Ge–Cd pair (neutral atoms, isolated), lowest-energy spin-unrestricted solution found; scalar-relativistic r²SCAN; ⟨S**2⟩ at r = 1.4 Å: 2.01; ⟨S**2⟩ at r = 1.5 Å: 2.01; ⟨S**2⟩ at r = 1.6 Å: 2.01; ⟨S**2⟩ at r = 1.8 Å: 2.01; ⟨S**2⟩ at r = 2 Å: 2.01; ⟨S**2⟩ at r = 2.2 Å: 2.01
Ge–Kr pair (neutral atoms, isolated), lowest-energy spin-unrestricted solution found; scalar-relativistic r²SCAN; ⟨S**2⟩ at r = 2 Å: 2.01; ⟨S**2⟩ at r = 2.2 Å: 2.01; ⟨S**2⟩ at r = 2.4 Å: 2.01; ⟨S**2⟩ at r = 2.6 Å: 2.01; ⟨S**2⟩ at r = 2.8 Å: 2.01
an isolated pair of neutral N and Lu atoms, lowest electronic state found, spin-unrestricted; scalar-relativistic r²SCAN; ⟨S**2⟩ at r = 0.2 Å: 1.00; ⟨S**2⟩ at r = 0.25 Å: 1.00; ⟨S**2⟩ at r = 0.3 Å: 1.00; ⟨S**2⟩ at r = 0.35 Å: 1.00; ⟨S**2⟩ at r = 0.4 Å: 1.00; ⟨S**2⟩ at r = 0.45 Å: 1.00
He–Cl pair (neutral atoms, isolated), lowest-energy spin-unrestricted solution found; scalar-relativistic r²SCAN; ⟨S**2⟩ at r = 0.05 Å: 0.75; ⟨S**2⟩ at r = 0.07 Å: 0.75; ⟨S**2⟩ at r = 0.1 Å: 0.75; ⟨S**2⟩ at r = 0.125 Å: 0.75; ⟨S**2⟩ at r = 0.15 Å: 0.75; ⟨S**2⟩ at r = 0.2 Å: 0.75